We ran GFN1-xTB (tight binding) on In2AlP3 (space group P3m1) and found that its shear modulus (Hill average) is 26.45 GPa, its Young's modulus (Hill average) is 70.19 GPa, its elastic constant C11 is 105.4 GPa, its elastic constant C12 is 52.95 GPa, its elastic constant C13 is 43.55 GPa and its elastic constant C33 is 118.1 GPa.
We ran revPBE on wurtzite magnesium oxide (space group No. 186) and found that its shear modulus (Hill average) is 47.26 GPa, its Young's modulus (Hill average) is 123.7 GPa, its elastic constant C11 is 181.7 GPa, its elastic constant C12 is 87.37 GPa and its elastic constant C13 is 80.50 GPa. In experiments on MgO (Fm-3m), the shear modulus is 132 GPa (ceramic, 298 K, extrapolated to zero porosity). In experiments on MgO (cubic, Fm-3m), the Young's modulus is 320 GPa.
When Ga₂AlN₃ (space group No. 164) (on the lattice of Sc2AlN3) is calculated with PET-OMat-S (machine-learned potential), the shear modulus (Hill average) is 80.08 GPa, the Young's modulus (Hill average) is 197.3 GPa, the elastic constant C11 is 325.2 GPa, the elastic constant C12 is 47.85 GPa, the elastic constant C13 is -4.33 GPa and the elastic constant C33 is 374.2 GPa.
We ran DFT-PBEsol on Li2HgSiTe4 (space group I-42m) and found that its shear modulus (Hill average) is 10.02 GPa, its Young's modulus (Hill average) is 26.99 GPa, its elastic constant C11 is 42.97 GPa, its elastic constant C12 is 28.96 GPa and its elastic constant C13 is 22.61 GPa.
We ran revPBE+D3 on In₂GaSb₃ (space group No. 119) and found that its shear modulus (Hill average) is 22.81 GPa, its Young's modulus (Hill average) is 58.62 GPa, its elastic constant C11 is 80.17 GPa, its elastic constant C12 is 20.19 GPa, its elastic constant C13 is 35.55 GPa and its elastic constant C33 is 66.39 GPa.
We ran rev-vdW-DF2 on In₂TeSe (space group No. 156) and found that its shear modulus (Hill average) is 13.07 GPa, its Young's modulus (Hill average) is 33.14 GPa, its elastic constant C11 is 54.26 GPa, its elastic constant C12 is 18.33 GPa, its elastic constant C13 is 12.55 GPa and its elastic constant C33 is 29.83 GPa.
When PbLi6Sc (space group R-3m) is calculated with PET-OMat-S (machine-learned potential), the shear modulus (Hill average) is 8.34 GPa, the Young's modulus (Hill average) is 22.32 GPa, the elastic constant C11 is 47.39 GPa, the elastic constant C12 is 11.87 GPa, the elastic constant C13 is 9.47 GPa and the elastic constant C33 is 50.69 GPa.
We ran PBE+D3 on NaLaPI (space group No. 123) (on the lattice of NaLaAsI) and found that its shear modulus (Hill average) is 25.99 GPa, its Young's modulus (Hill average) is 64.22 GPa, its elastic constant C11 is 87.91 GPa, its elastic constant C12 is 33.50 GPa and its elastic constant C13 is 9.90 GPa.